Simulation summary

PBEsol predicts that RhPS (space group No. 31) has a hole mass (harmonic mean over directions) of 0.428 m_e, a shear modulus (Hill average) of 96.51 GPa, a Young's modulus (Hill average) of 245.4 GPa, a Poisson's ratio (Hill average) of 0.271 and a longitudinal speed of sound in a polycrystal of 7.129 km/s.
rVV10 predicts that C31H19N3 (space group Cc) has a hole mass (harmonic mean over directions) of 3.828 m_e.
r2SCAN predicts that Ga7P6Sb (space group No. 160) (remark: doubtful: the gap is so narrow that the bands may be inverted) has a hole mass (harmonic mean over directions) of 0.219 m_e.
BLYP+D3(BJ) gives Ba4Zn2PNAs2 (space group Pm) (-1.5% biaxial strain in the (001) plane) a hole mass (harmonic mean over directions) of 0.273 m_e.
r2SCAN predicts that delafossite copper scandium oxide (space group No. 166) (remark: doubtful) has a hole mass (harmonic mean over directions) of 0.970 m_e.
r2SCAN gives C3H6MoN2O6 (space group No. 11) (P = 3 GPa) (remark: doubtful: the result may have an error that comes from the set-up or the analysis) a hole mass (harmonic mean over directions) of 4.278 m_e.
r2SCAN gives Ag2ZrSSe2 (space group Cmc21) (remark: doubtful) a hole mass (harmonic mean over directions) of 0.868 m_e.
SCAN predicts that CdMnS2 (space group No. 8) ((100) in-plane biaxial strain of +0.5%) (remark: doubtful) has a hole mass (harmonic mean over directions) of 0.663 m_e.
PBEsol+U predicts that cesium manganese tribromide (space group No. 194) ((0001) in-plane biaxial strain of -2%) (remark: not the ground state; doubtful) has a hole mass (harmonic mean over directions) of 0.853 m_e.
LAK predicts that MgIn2SiN4 (space group No. 121) ((001) in-plane biaxial strain of +1.6%) has a hole mass (harmonic mean over directions) of 0.914 m_e.
LDA predicts that CsRbPdC2 (space group No. 156) has a hole mass (harmonic mean over directions) of 0.563 m_e.
PBEsol predicts that Y3InS6 (space group No. 36) (-2.25% axial strain in the [100] direction) (remark: doubtful) has a hole mass (harmonic mean over directions) of 0.578 m_e.
rVV10 gives C10H2Br2O2S2 (space group No. 15) a hole mass (harmonic mean over directions) of 1.726 m_e.
r2SCAN predicts that orthorhombic AgCNS (-2% axial strain in the [001] direction) has a hole mass (harmonic mean over directions) of 0.913 m_e, an energy relative to the unstrained cell of 0.353 meV/atom and a uniaxial stress, positive in tension of -0.211 GPa.
PBEsol gives Na2PtC6N6 (space group No. 162) (remark: doubtful) a hole mass (harmonic mean over directions) of 3.428 m_e.
r2SCAN predicts that LiVRhTl (space group No. 216) has a hole mass (harmonic mean over directions) of 0.372 m_e, a shear modulus (Hill average) of 33.88 GPa, a Young's modulus (Hill average) of 93.94 GPa, an elastic constant C11 of 168.4 GPa and an elastic constant C12 of 122.2 GPa.
r²SCAN+D3(BJ) predicts that HfSnPtSe6 (space group No. 156) has a hole mass (harmonic mean over directions) of 0.944 m_e.
SOGGA predicts that hexagonal tungstic oxide (space group No. 191) (+2.25% shear deformation between [1-100] and [0001]) (remark: doubtful) has a hole mass (harmonic mean over directions) of 1.852 m_e.
TM predicts that KScBi2O6 (space group No. 146) has a hole mass (harmonic mean over directions) of 1.129 m_e.
r2SCAN gives Ba2CaSe3 (space group No. 164) a hole mass (harmonic mean over directions) of 0.546 m_e, a shear modulus (Hill average) of 25.16 GPa, a Young's modulus (Hill average) of 63.02 GPa, an elastic constant C11 of 71.75 GPa and an elastic constant C12 of 24.02 GPa.
LDA predicts that NaNCO (space group No. 8) (lattice parameters set to AgNCO values) (remark: doubtful) has a hole mass (harmonic mean over directions) of 3.643 m_e.
mBEEF predicts that AcCuTeO6 (space group No. 149) (remark: doubtful) has a hole mass (harmonic mean over directions) of 5.308 m_e.
r²SCAN+D3(BJ) gives Ge2H4O2SSe (space group No. 7) (P = 1 GPa) a hole mass (harmonic mean over directions) of 1.014 m_e.
PBEsol+D3(BJ) gives Ga2Al2PAs3 (space group P3m1) (+2% uniaxial strain along [0001], other dimensions held) a hole mass (harmonic mean over directions) of 0.187 m_e, an energy relative to the unstrained cell of 4.269 meV/atom and a uniaxial stress, positive in tension of 3.138 GPa.